First-principles data

1. Mg15ZnO16 in No. 123, at T = 600 K: r2SCAN a-axis lattice thermal conductivity 12 W/mK, phonon thermal conductivity along b 12 W/mK, c-axis lattice thermal conductivity 14 W/mK